First-principles data

With DD-r²SCAN, we obtain for As incorporated on the N sublattice (As_N) in β-Si3N4 in P63/m (N site with Si coordination number 3 and average bond distance 1.74 Å, supercell moment 1 μB for charge -1, 0 μB for charge -2, metastable atomic arrangement for charge -1) (remark: one charge is never the lowest (negative U)) a mass-weighted displacement ΔQ between charge states -1 and -2 of 2.13 amu^½ Å and a largest shift in atomic position between the relaxed -1 and -2 charge states of 0.32 Å.